Simulation summary

CsMg<sub>3</sub>ZnPAs<sub>2</sub> (Pmm2, orthorhombic), (010) plane strained biaxially by -0.5% by HSE06 hybrid DFT => absorption edge at α = 10 μm⁻¹ 2.939 eV, R at 589 nm 25.50 %, refractive index at 589 nm 3.036, k at 589 nm 0.107, refractive index at 193 nm 1.311, k at 193 nm 2.220
Pd$_{12}$V$_{2}$TiHf (I4/mmm) by DFT (PBEsol) => ρ 11.44 g/cc, average nearest-neighbor distance ⟨d$_{NN}$⟩ 2.725 Å, unit-cell parameter a 5.482 Å, c 15.50 Å, mean Hf-site bond distance (CN = 12) 2.761 Å
Ti2TaSi3 (Cmmm) by PET-MAD-S 1.6 (machine-learned potential) => E$_{form}$ -0.4 eV per atom
Ga$_{3}$AlSb$_{2}$As$_{2}$ (R3m) by AK13 => calculated E$_{g}$ 0.4 eV
MgCN2 (R-3m) by B3LYP => calculated smallest valence-to-conduction band gap at the same k-point 6.319 eV
Al$_{4}$Au$_{2}$Pd (R$\bar{3}$m) by optB88-vdW => electronic density of states near the Fermi level (within about 0.2 eV) 0.348 states/eV per atom
TiZrHf$_{2}$O$_{8}$ (C2/m) by r2SCAN meta-GGA => hole effective mass (harmonic mean over directions) 2.125 m_0
krypton (Kr) (P6$_{3}$/mmc) by SevenNet-0+D3(BJ) (machine-learned potential) => structural energy difference ΔE relative to the fcc phase -0.01 meV atom⁻¹
Sn$_{3}$SeTe$_{2}$ (I4/mmm) by SevenNet-0 (machine-learned potential) => E$_{form}$ -0.4 eV per atom
Co$_{2}$VHf$_{3}$Ge$_{3}$ (Amm2) by DFT (PBEsol) => Debye temperature (elastic) 363.6 K
polonium (Po) (P3$_{2}$21) by HSE06 hybrid DFT (remark: doubtful) => calculated smallest valence-to-conduction band gap at the same k-point 0.697 eV
Bi$_{2}$ZnO$_{6}$ (C2) by DFT (PBEsol) => R at 589 nm 28.97 %, refractive index at 589 nm 2.797, k at 589 nm 1.155, refractive index at 193 nm 2.313, k at 193 nm 0.917
CuNb$_{2}$CS$_{2}$ (P3m1) by PBEsol+DMFT => max. long-lived d moment (PM state) 0.052 μ_B, maximum instantaneous local moment of a d shell 1.673 μ_B, mass enhancement factor 1.066
GeRh<sub>2</sub>SiSr (#42), ordered variant in Fmm2 by HSE06 hybrid DFT => electronic density of states near the Fermi level (within about 0.4 eV) 0.236 states/eV per atom
WMoCd$_{2}$O$_{8}$ (I$\bar{4}$) by DFT (PBEsol) (remark: doubtful) => hole effective mass (harmonic mean over directions) 2.555 m_0
In$_{3}$Cs$_{2}$I$_{2}$Br$_{3}$ (C2/m) by DFT-LDA => E$_{form}$ -1.3 eV per atom
Zr$_{3}$Hf$_{3}$N$_{2}$ (R32), P = 3 GPa by DFT (PBEsol) => electronic density of states near the Fermi level (within about 0.2 eV) 0.755 states/eV per atom
RuCr$_{7}$ (I4/mmm) by DFT (PBEsol) => E$_{form}$ 0.1 eV per atom
AlGa$_{2}$N$_{2}$P (Imm2), under biaxial strain of +0.5% in the (010) plane by r2SCAN meta-GGA => median optical transition energy 6.302 eV, strain energy E$_{s}$ 0.607 meV atom⁻¹, ⟨σ$_{∥}$⟩ (tension positive) 1.478 GPa
AlSe2 (P1) by HSE06 hybrid DFT => compression modulus 18 GPa
TiSn3O8 (Immm) by MACE-MPA-0 (machine-learned potential) => V/N 12 Å³ per atom
ZnCu$_{2}$W (P4/mmm) by r²SCAN-L => V/N 13 Å³ per atom
C$_{8}$H$_{18}$N$_{2}$Se$_{4}$ (C2/m) by mBEEF => electron effective mass 1.59 m_0
PbBeMgSiAs$_{4}$ (C2) by HSE06 hybrid DFT => E$_{form}$ -0.2 eV per atom
copper dibromide (CuBr$_{2}$) (Pa$\bar{3}$) by PBEsol+DMFT => calculated E$_{g}$ 0.0 eV
Al$_{2}$Co$_{3}$B$_{2}$ (Cmmm) by r2SCAN meta-GGA (remark: without LO-TO splitting) => highest optical phonon frequency at Γ 886 cm^-1
Cu$_{5}$MnSb (P4/mmm) by SevenNet-l3i5 (machine-learned potential) (remark: without LO-TO splitting) => highest optical phonon frequency at Γ 255 cm^-1
Mn$_{2}$La$_{2}$CGe$_{2}$ (C2/m) by TM (remark: doubtful: the average over energy may be far from the value at the Fermi level itself, and can even change the other way) => electronic density of states near the Fermi level (within about 0.2 eV) 0.911 states/eV per atom
Al$_{3}$RhCu$_{2}$ (P4/mmm) by PET-OMAD-S (machine-learned potential) => Hill-averaged shear modulus G$_{H}$ 38.92 GPa, VRH Young's modulus 106.9 GPa, C11 151.0 GPa, C12 141.4 GPa, C13 124.3 GPa, C33 186.8 GPa
CHN (I4mm), P = 4 GPa by HSE06+D3 (remark: without LO-TO splitting) => highest optical phonon frequency at Γ 3184 cm^-1
HgSnPb$_{3}$Te$_{5}$ (R3m) by DFT-LDA => E$_{form}$ -0.3 eV per atom
C$_{4}$Te$_{6}$ (P2$_{1}$/c) by HSE06+D3(BJ) => calculated E$_{g}$ 0.9 eV